{"compound": "InP(110)/La3In interface", "method": "DFT (r2SCAN)", "interface energy [J/m²]": -2.29}
{"compound": "Pnnm CuSe2(101) on Pnnm PtO2(110)", "method": "r2SCAN+rVV10", "remark": "this method failed a lab check: work of separation", "work of separation [J/m²]": 1.42}
{"compound": "YSi2(10-10) [P6/mmm] on top of BaB2Se6(001) [Cmce]", "method": "r2SCAN+rVV10", "remark": "this method failed a lab check: work of separation", "work of separation [J/m²]": 0.29}
{"compound": "SiO2(amorphous)/HfO2(largely crystalline) with a layer of 75% Eu–25% Ga mixed oxide", "method": "DFT (r2SCAN)", "remark": "a learned potential made the glass", "threshold shift [V]": -0.338, "added thickness [Å]": 2.546, "energy per cation from its crystalline oxide [eV]": -0.088}